Calculated properties

Within DFT-PBE, a neutral Sc-on-Ga antisite in Sc2Ta2GaAs (F222) (36-atom cell) is found to have a density of states within about 0.4 eV of the Fermi energy of 0.534 states/eV per atom.
A neutral Co vacancy (14-fold site) in Sr2Co2O5 (P4/mmm) (36-atom cell) was studied in SCAN (remark: doubtful), where its density of states within about 0.4 eV of the Fermi energy equals 0.232 states/eV per atom and its degree of spin polarisation around E_F equals -76.72 %.